Crystal & Space group & Case & Theory & Average volume per atom [A^3/atom] \\
\hline
Cu$_2$InGaSe$_4$ & I$\bar{4}$ & - & r2SCAN+D3(BJ)-ATM & 22.9 \\
Sr$_2$AlO$_3$H & I4mm & P = 6 GPa & r²SCAN & 12.3 \\